Simulation summary

When P1 Pd1 Sc1 [#216] is calculated with MS2, the orientationally averaged effective hole mass (harmonic average) is 0.223 mₑ.
We ran DFT-LDA on YAlPAs [P3m1] and found that its orientationally averaged effective hole mass (harmonic average) is 1.302 mₑ.
We ran r²SCAN on Ag2 B1 Ga1 S3 Se1 [#1] (remark: doubtful) and found that its orientationally averaged effective hole mass (harmonic average) is 0.786 mₑ.
We ran r²SCAN on ordered ZnSe0.5Te0.5 [#31] and found that its orientationally averaged effective hole mass (harmonic average) is 0.431 mₑ.
When Y2ScInN4 [R3m] is calculated with r²SCAN (remark: doubtful), the orientationally averaged effective hole mass (harmonic average) is 0.445 mₑ.
We ran GGA-PBEsol on Ag1 Hg2 I5 [#1] and found that its orientationally averaged effective hole mass (harmonic average) is 0.640 mₑ, its Voigt–Reuss–Hill shear modulus is 3.67 GPa, its Young's modulus (Voigt–Reuss–Hill average) is 8.72 GPa, its Voigt-Reuss-Hill Poisson ratio ν_VRH is 0.189, its speed of sound (longitudinal, polycrystalline) is 1.286 km s⁻¹ and its transverse wave speed cT in a polycrystalline solid is 0.797 km s⁻¹.
When MgCdZn2O4 [I-42m] is calculated with GGA-PBEsol, the orientationally averaged effective hole mass (harmonic average) is 0.537 mₑ, the Voigt–Reuss–Hill shear modulus is 32.85 GPa, the Young's modulus (Voigt–Reuss–Hill average) is 90.76 GPa, the elastic stiffness constant C11 is 153.1 GPa and the elastic stiffness constant C12 is 119.2 GPa.
We ran HSE on Bi1 Cl3 F1 Rb1 [#8] (remark: doubtful) and found that its orientationally averaged effective hole mass (harmonic average) is 2.491 mₑ.
We ran PBEsol+D3(BJ) on ordered In0.5Al0.25Ga0.25S0.5Se0.5 [#6] and found that its orientationally averaged effective hole mass (harmonic average) is 0.376 mₑ.
We ran r²SCAN on BaSrHfPtO6 [Cm] (remark: doubtful) and found that its orientationally averaged effective hole mass (harmonic average) is 2.134 mₑ.
We ran r²SCAN on Ag1 Cd1 Cu1 S4 Si1 [#82] and found that its orientationally averaged effective hole mass (harmonic average) is 0.591 mₑ.
We ran GGA-PBEsol on ordered AlAs0.5Sb0.5 [#31] and found that its orientationally averaged effective hole mass (harmonic average) is 0.225 mₑ, its Voigt–Reuss–Hill shear modulus is 31.93 GPa, its Young's modulus (Voigt–Reuss–Hill average) is 81.61 GPa, its Voigt-Reuss-Hill Poisson ratio ν_VRH is 0.278 and its empirical-model Hv is 4.821 GPa.
When Ga1 In1 Se4 Zn1 [#82] is calculated with WC, the orientationally averaged effective hole mass (harmonic average) is 0.227 mₑ and the ΔE_mix vs. I-42m ZnIn2Se4 and I-42m ZnGa2Se4 is -1.445 meV atom⁻¹.
When half-Heusler TiIrSb is calculated with DFT-LDA, the orientationally averaged effective hole mass (harmonic average) is 0.580 mₑ.
When K2 S4 Sb1 Sc1 [#10] is calculated with GGA-PBEsol, the orientationally averaged effective hole mass (harmonic average) is 0.586 mₑ, the Voigt–Reuss–Hill shear modulus is 29.73 GPa, the Young's modulus (Voigt–Reuss–Hill average) is 73.99 GPa, the ω_max(Γ) of the simulation cell is 289.4 1/cm, the Voigt-Reuss-Hill Poisson ratio ν_VRH is 0.244 and the speed of sound (longitudinal, polycrystalline) is 5.200 km s⁻¹.
When anti-Ruddlesden-Popper Sr4Sb2O [I4/mmm] is calculated with PBEsol+SOC, the orientationally averaged effective hole mass (harmonic average) is 0.235 mₑ.
We ran WC on Al1 Ca1 Cl4 F2 In1 [#5] and found that its orientationally averaged effective hole mass (harmonic average) is 2.743 mₑ.
We ran mBEEF on Ag1 In1 Se4 Si1 [#82] and found that its orientationally averaged effective hole mass (harmonic average) is 1.075 mₑ.
When Ag1 Sc1 Se2 [#113] is calculated with GGA-PBEsol, the orientationally averaged effective hole mass (harmonic average) is 0.403 mₑ, the Voigt–Reuss–Hill shear modulus is 31.33 GPa, the Young's modulus (Voigt–Reuss–Hill average) is 81.47 GPa, the elastic stiffness constant C11 is 103.5 GPa and the elastic stiffness constant C12 is 45.84 GPa.
We ran GGA-PBEsol on La1 O6 Pb1 Sb1 [#149] (remark: doubtful) and found that its orientationally averaged effective hole mass (harmonic average) is 2.192 mₑ.
When Cl4 Cs2 I2 Sn1 [#139] is calculated with TM (remark: doubtful), the orientationally averaged effective hole mass (harmonic average) is 1.085 mₑ.
We ran LAK on B1 Ga2 P3 [#119] and found that its orientationally averaged effective hole mass (harmonic average) is 0.266 mₑ.
We ran r²SCAN on ZrSi2O6 [C2/m] (remark: doubtful) and found that its orientationally averaged effective hole mass (harmonic average) is 1.441 mₑ.
When ordered Fr3OI0.5Br0.5 [#187] is calculated with r²SCAN (remark: doubtful), the orientationally averaged effective hole mass (harmonic average) is 4.191 mₑ.